Calculated properties

excess oxygen atom in a-W39Si23N38, one supercell, lowest-energy site, Si at 1.69 and 1.74 Å and W at 2.17 Å, without ZPE
functional: r²SCAN
remark: not checked against measurements; a learned potential made the glass
energy change per atom on dissolving from triplet O2 gas into the most stable site: -4.40 eV

excess fluorine atom in a-Ir45Ta55, one cell, most stable site, distances to neighboring Ta atoms 2.08, 2.13 and 2.17 Å, without ZPE correction
functional: PBEsol on rescaled r2SCAN geometries
remark: not checked against measurements; a site's energy may be too low, if the glass itself settled; a most stable site has a host atom moved to another place, and a lower one may have been missed; the search's rougher settings may have chosen the wrong site or path; a learned potential made the glass
lowest site solution energy per atom referenced to gaseous F2: -2.90 eV